HSE06 run on monoclinic HfO2 (space group P21/c), interstitial Cu, charge 0, spin 1/2, about C1 symmetry, nucleus: Hf with 7 O at 2.08 to 2.26 Å and 1 Cu at 2.70 Å, 2.7 Å from the atom with the most spin (remark: hardly checked against measurements for such a metal; this charge is never the stable one; the orbital term is left out, and may be large; the isotropic part lacks core polarization) finished: ¹⁷⁷Hf A-tensor eigenvalue of smallest magnitude = 4.25 MHz, ¹⁷⁷Hf principal hyperfine coupling constant (middle by magnitude) = -6.40 MHz, hafnium-177 hyperfine interaction tensor eigenvalue farthest from zero = -8.92 MHz
HSE06 ΔSCF on r²SCAN+rVV10 geometries run on am-SiO2 with a surface concentration of 4.1 Si-CH3 moieties per nm², C atom (in a molecule with no bond to the surface; bonded to 3 H and N; one of 4 alike) of intact adsorbed Hf(NEtMe)4, adsorbate coverage of 0.69 per nm² (remark: its lab check passed, but had no case like this; one small patch, and a learned potential made the glass) finished: C 1s core ionization energy (relative to the vacuum level of the surface with no adsorbate, calibrated using one experimental peak) = 290.11 eV